Computed values

Formula & Symmetry & Case & Method & Remark & Result \\
\hline
Si & - & H–Pt complex (H_i–Pt_Si), charge-state-specific ground-state geometry & r2SCAN meta-GGA & the spin is unsure & Ω_rel for q = -1 with E_F at the valence-band maximum 0.9 Å3; trace of the relaxation volume tensor for q = -1, E_F at the CBM 3.7 Å3; minimum dE_f/dε over defect orientations for biaxial tensile strain in the (001) plane, q = -1, E_F at the VBM -49 meV/%; largest (most positive) strain derivative of the formation energy among defect orientations, (001) biaxial tension, charge state -1, Fermi level at the valence band maximum 71 meV/%; strain sensitivity of the defect formation energy under [110] uniaxial tensile stress, signed minimum over orientations (q = -1, Fermi level at VBM) -57 meV/%; max. dE_f/dε over orientations (uniaxial stress ∥ [110], tensile ε > 0, q = -1, E_F = E_VBM) 94 meV/% \\
trigonal Te & - & Ag in an interstitial position (Ag_i), at the chemical-potential limit giving the lowest formation energy, Δμ(Ag) = -0.12 eV (elemental reference) & r2SCAN+rVV10 with HSE06 band edges & an unsure finite-size correction; a lower state may be missing; not checked against measurements & E_f(q = +1, E_F = E_VBM) 0.60 eV; formation energy with the Fermi level at midgap 0.91 eV \\
perovskite-phase BaZrO3 with 1 zinc and 2 niobium co-substituted for zirconium in every 8 formula units & - & energetically most favorable arrangement found, stress-free cell (P4/m) & HSE06 on r2SCAN+rVV10 geometries & not checked against measurements; its symmetry isn't settled & calculated bandgap 3.69 eV \\
Al8SbAs7 & F-43m & Ga on Al's site, an ordered alloy, on the 16e site with 3 As + 1 Sb neighbours at a mean 2.49 Å, with the pure elements as reservoirs & rev-vdW-DF2 with HSE06 band edges & not checked against measurements & formation energy with the Fermi level at midgap 0.32 eV; lowest-formation-energy charge state at midgap 0.00 e \\
amorphous In-Ga oxide (In:Ga = 1:2) & - & In atom (neighbours O at 2.07, 2.13, 2.13, 2.14 and 2.27 Å; nearest metal Ga at 3.04 Å), defect-free, quenched sample 7 & HSE06 ΔSCF on r2SCAN geometries & not checked against measurements; a learned potential made the glass & In 3d core-level shift (CLS) from the mean In binding energy in the pristine film -0.12 eV \\
fluorinated (-111) facet of m-HfO2 (θ_F = 18.3 nm⁻²) & - & surface Hf atom (bonded to 3 O, 4 F and H; 2.2 Å below the adsorbate-free surface's top heavy atom) beside intact adsorbed trisilylamine, surface coverage 0.76 nm⁻² & r2SCAN on r2SCAN+rVV10 geometries & the surface is metastable, as it has a lower form; a bond of the surface opens; less sure, as electrons probably drifted into a level that the hole pulls down & q_Bader(Hf) with the core hole (hole charge included) 2.79 e \\
AlN & - & N–N complex (N_i–N_i), C1 geometry, q = +1 & r2SCAN meta-GGA & - & average distance of 2 N neighbors from the other of the two N atoms in the defect 1.380 Å; average N-N bond length to 2 neighbors, for one of the defect's two N atoms 1.383 Å; net integrated spin magnetization 1 Bohr magnetons \\
F-terminated α-cristobalite SiO2(101) (4.9 F nm⁻²) & - & etch step (*O)SiF3 + HF(g) + NH3(g) → *OH + NH3(g) + SiF4(g) (HF breaking the last Si-O back bond, with NH3 as the proton's relay; once the site has reacted with 2 HF), 1.63 nm² supercell & rev-vdW-DF2//r2SCAN+rVV10 & not checked against measurements & overall reaction energy (isolated reactants to isolated products) -0.19 eV; ΔE_rxn from isolated reactants to adsorbed products (before desorption) -1.30 eV; combined desorption energy of the two volatile products 1.11 eV \\
SiO2 film on Si3N4 & - & N atom (bonded to 3 Si at 1.70 to 1.92 Å; 2.7 Å from the defect's centre; 1.0 Å into the amorphous Si3N4 from the interface) at an O vacancy (charge -1; spin moment 1 μB; 0.4 Å into the amorphous SiO2 from the interface) in a stack & r2SCAN ΔSCF on HSE06 geometries & atoms' shifts narrowly missed their lab check; one small model of the interface; the mean of any spin-split line; the carrier is trapped on other atoms nearby & N 1s core-electron binding energy shift (ΔCEBE), zeroed at the interior average of the amorphous Si3N4 film without the defect -0.89 eV \\
AuAl2 & Fm-3m & Na migration by the vacancy mechanism, on Al's site, paired with a vacancy of Al & r2SCAN meta-GGA & this method missed its lab check & activation energy of diffusion at a fixed vacancy concentration 0.82 eV \\
unsupported 6-cation-layer (111) slab cleaved from ferroelectric o-Hf0.5Zr0.5O2 (Pca21) & - & polar axis c, Hf and Zr in alternate planes, with 1 × (OH⁻ added on the positive face and H⁺ added on the negative face), doped with 2 Y for Hf and 1 O vacancy per 45 Å² cell, dopants in the middle layers & PBEsol on r2SCAN+rVV10 geometries & not checked against measurements; the doped film is only metastable; sensitive to the arrangement of H; its sign can depend on which middle layer the dopants took & change in E_vac(positive polar face) − E_vac(negative polar face) due to doping 0.08 eV \\
P-doped ZnTe (F-43m, 5.6×10²⁰ cm⁻³, 3.12% of Te sites substituted) & - & neutral dopants in a periodic supercell, lattice constants fixed at the undoped r2SCAN+rVV10 values, without SOC & TASK on r2SCAN geometries & not checked against measurements & penetration of the Fermi level into the valence band of the impurity-free host with as many holes in a uniform negative background 0.164 eV \\
the product complex of the gas-phase ligand exchange ZrHCl3 + SiH4 → ZrH2Cl2 + SiH3Cl & - & singlet & ωB97X-D3(BJ) & - & Zr-Cl bond length (bond that breaks during the reaction) 2.72 Å; Mayer bond order of the Zr–Cl bond broken in the reaction 0.35; Si-H bond length (bond that breaks during the reaction) 2.65 Å; Mayer bond order of the Si–H bond broken in the reaction 0.05; Zr-H bond distance (bond that forms during the reaction) 1.85 Å; Mayer bond index of the Zr-H bond that the reaction creates 0.92 \\
Si3N4 (amorphous, surface F: 4.3 nm⁻², surface NH: 4.3 nm⁻²) & - & etch step (*N)SiF3 + CF4(g) → *N(CF3) + SiF4(g) (CF4 breaking the last Si-N back bond; once the site has reacted with 2 HF), at the silicon atom originally bound to fluorine at 1.57, 1.58 and 1.58 Å and to nitrogen at 1.67 Å, with the 1.67 Å bond being cleaved, 1.16 nm² slab model & HSE06-D3(BJ)//r2SCAN+rVV10 & one patch of a glass that a learned potential made; one site of one small amorphous model; the surface is metastable, as it has a lower form & calculated E_g of the thin slab before reaction, surface states included 5.08 eV; slab HOMO energy vs. vacuum before the reaction step -6.86 eV; vacuum-referenced lowest unoccupied eigenvalue of the slab prior to the step -1.79 eV \\
gas-phase dissociative ionization e⁻ + MgH(NMe2) → MgH + NMe2⁺ (rearranged) + 2 e⁻ & - & - & CCSD(T)//ωB97X-D3(BJ) & not checked against measurements & thermochemical reaction threshold ΔE(0 K) 8.75 eV \\
Pd_5 on clean ZrN(100) & - & without surface reaction & DFT (PBEsol) & the same calculation in r2SCAN+rVV10 missed its lab check & energy difference between heaped or upright and flat-lying structures (former minus latter) -0.93 eV \\
3C-SiC & F-43m & Ag on Si's site, in its lowest form at each charge & DD-r2SCAN & the spin is unsure; not checked against measurements & (0/-1) defect level above the top of the valence band 1.81 eV; pressure dependence of the (0/-1) level above E_V, d(E_T − E_V)/dP 4 meV/GPa; pressure coefficient of E_C − ε(0/-1) -5 meV/GPa \\
monoclinic Ga2O3(010) slab & No. 12 & β-gallia-type structure, axes b < c < a, β = 104°, 13.7 Å slab, relaxed in the 1×1 cell, a cut that shares one atomic plane's atoms between the two sides, with Ga and O outermost on both sides, for the Ga atom 0.43 Å below the outermost atom & r2SCAN meta-GGA & a lower structure may be missing; may depend on the slab's thickness; the clean faces are a reconstruction, which may need heat to form & outward relaxation relative to the bulk-terminated position -0.28 Å; displacement parallel to the surface from the ideal bulk site 0.68 Å; Bader charge 1.89 e; shortest Ga-O interatomic distance 1.797 Å \\
GaN & - & P–Li complex (P_N–Li_Ga), charge -1, spin 1/2, about C3v symmetry, nucleus: N with 4 Ga at 1.95 to 1.96 Å, 3.4 Å from the atom with the most spin, mean of 3 alike & HSE06 hybrid DFT & - & ¹⁴N principal hyperfine coupling constant (smallest in magnitude) 3.22 MHz; principal component of A(¹⁴N) with the second-largest magnitude 3.27 MHz; ¹⁴N hyperfine A-tensor eigenvalue with the largest absolute value 8.57 MHz; core-polarization correction to the ¹⁴N Fermi-contact hyperfine coupling -1.70 MHz \\
S-covered Ru(10-10) at a coverage of 13.1 S atoms/nm², starting from the clean surface & - & surface unit cell of 0.92 nm² & r2SCAN+rVV10 & a rebuilt layer, which a real surface needn't reach; r2SCAN+rVV10's magnetism here may be an artefact & avg. Bader partial charge, added S on 3 Ru -0.39 e; average S–Ru bond length of added S bonded to 3 Ru 2.304 Å \\
amorphous ternary oxide containing indium and zinc in a mole ratio of 1 to 2 & - & Zn atom (bonded to 4 O at 1.89 to 2.03 Å) (the lower in coupling of 2 such), quenched structure 7, no defects & r2SCAN meta-GGA & such values missed their lab check; a learned potential made the glass & electric quadrupole interaction constant C_Q(⁶⁷Zn) -17.5 MHz; electric field gradient asymmetry parameter 0.48 \\
amorphous SiBCN with 8 at.% H (Si28B24N54C8H10 model) & - & one Xe atom, at one cell's bottleneck, in a ring of 4 Si, 4 B, 2 C and 6 N atoms, centred 1.2 Å from the nearest atom of the undisturbed glass, closest contact Xe to H 2.65 Å & r2SCAN+rVV10 & not checked against measurements; the glass is a bond-switching model; bonds of the glass change & permeation activation energy E_P (maximum along the most favorable pathway through the glass, measured from the free gas) 3.34 eV; activation energy for diffusion, from the most stable site to the top of the easiest path through the glass 3.89 eV; zero-point vibrational energy correction to the permeation barrier height 0.02 eV \\
amorphous InGaZnO_x (In/Ga/Zn molar ratio 1/4/1) & - & O atom (bonded to 1 In, 2 Ga and 1 Zn; 2.37 Å from the defect) at interstitial H (charge -1; as a hydroxyl; nearest metals Ga at 2.3 Å, Ga at 2.5 Å, Ga at 2.5 Å, Ga at 2.6 Å and Ga at 2.7 Å) & LAK on r2SCAN geometries & such values missed their lab check; a learned potential made the glass; it may ionize in a larger cell; metals trap two of the electrons, and in HSE06 such forms are almost never as stable as charge +1 & nuclear quadrupole coupling constant C_Q of ¹⁷O 3.14 MHz \\
monoclinic ZnGaInO4 & No. 10 & Zn–W complex (Zn_Ga–W_In), Ga and Zn ordered in rows, charge +1, spin 1/2, on the In site with 6 O at a mean 2.19 Å, about C1 symmetry, nucleus: Ga with 5 O at 1.86 to 2.12 Å, 3.64 Å from the atom with the most spin & PBEsol on HSE06 geometries & the isotropic part lacks core polarization & A_iso(⁶⁹Ga) 29.7 MHz; axial hyperfine coupling constant b of ⁶⁹Ga (with A∥ = a + 2b) 1.31 MHz \\
zircon-type HfSiO4 & - & vacancy–Y complex (v_O–Y_Hf), charge 0, spin 1/2, about Cs symmetry, nucleus: Y with 7 O at 2.17 to 2.36 Å, part of the defect, 3.66 Å from the atom with the most spin & HSE06 hybrid DFT & this charge is never the stable one; the isotropic part lacks core polarization & isotropic hyperfine constant a of yttrium-89 -10.8 MHz; ⁸⁹Y uniaxial hyperfine constant (A∥ − a_iso)/2 -2.43 MHz \\
gaseous AsCl2(OiPr) & - & name: dichloro(isopropoxy)arsine & binary-encounter-Bethe (BEB) theory on G0W0 levels//ωB97X-D3(BJ) & not checked against measurements & electron kinetic energy at the ionisation cross-section peak (E_peak) 72 eV \\
aqueous [Ba(C5H7O2)(OH)(H2O)7] & - & distorted bicapped square antiprismatic, singlet, ligand bound by 2 carbonyl O; ligand, in any protonation state: acetylacetonate & ωB97M-V/SMD//B3LYP-D4 with no outer waters & - & HOMO level -8.502 eV; ε_LUMO (orbital may be diffuse) 0.377 eV; continuum-model energy of solvation -136.4 kJ/mol; molecular electric dipole moment 11.11 D \\
gaseous NiF(iPr-amd) & - & name: (N,N'-diisopropylacetamidinato)fluoronickel & G0W0@ωB97X-D3(BJ)//ωB97X-D3(BJ) & not checked against measurements & binding energy of occupied level 13 counted down from the HOMO, degenerate levels counted once 12.2 eV; binding energy of occupied level 14 counted down from the HOMO, degenerate levels counted once 12.3 eV; binding energy of occupied level 15 counted down from the HOMO, degenerate levels counted once 12.3 eV; binding energy of occupied level 16 counted down from the HOMO, degenerate levels counted once 12.6 eV; binding energy of occupied level 17 counted down from the HOMO, degenerate levels counted once 12.7 eV; binding energy of occupied level 18 counted down from the HOMO, degenerate levels counted once 12.7 eV \\
o-phase Hf0.5Zr0.5O2(100) on an amorphous SiO2 layer & - & Zr atom (bonded to 7 O at 2.10 to 2.35 Å; 3.8 Å from the defect's centre; 1.3 Å into the orthorhombic Hf0.5Zr0.5O2 from the interface) at an O vacancy with added N (charge +5; 1.4 Å into the amorphous SiO2 from the interface) in a stack & HSE06 hybrid DFT & one small model of the interface; the alloy is an ordered stand-in; includes a wider rearrangement of the stack; atoms move off their sites & q_IAO(Zr) in the ground state 1.69 e \\
cubic Y2O3 & - & O–Ge complex (O_i–Ge_Y), charge 0, spin 1/2, on the Y site with 6 O at a mean 2.28 Å, about C1 symmetry, nucleus: Y with 7 O at 2.18 to 2.61 Å, 2.18 Å from the atom with the most spin & DD-PBE0 on HSE06 geometries & this charge is never the stable one; the isotropic part lacks core polarization & isotropic hyperfine constant a of yttrium-89 2.95 MHz; ⁸⁹Y uniaxial hyperfine constant (A∥ − a_iso)/2 -0.46 MHz \\
amorphous In-Ga-Zn oxide (In:Ga:Zn = 2:1:3) & - & Zn atom (bonded to 4 O; 2.71 Å from the defect) at an O vacancy holding two H (charge +2; as one H on metal and a hydroxyl; the missing O was bonded to 3 In and 1 Zn; nearest metals In at 2.1 Å, In at 2.1 Å, Zn at 2.5 Å, In at 2.6 Å and Zn at 3.2 Å) & r2SCAN meta-GGA & not checked against measurements; a learned potential made the glass; without the cell's charged background, about 0.2 eV higher per unit of positive charge; with the core hole its sign may differ & initial-state Zn 1s core-level shift (CLS) from the mean Zn binding energy in the defect-free film -0.05 eV; change in the atom's initial-state Zn 1s binding energy on introducing the defect 0.14 eV \\
gaseous TaFCl & - & name: chlorofluorotantalum & G0W0@ωB97X-D3(BJ)//ωB97X-D3(BJ) & not checked against measurements; a ground state's spin is unsure & binding energy of occupied level 7 counted down from the HOMO, degenerate levels counted once 24.8 eV; binding energy of occupied level 8 counted down from the HOMO, degenerate levels counted once 35.9 eV \\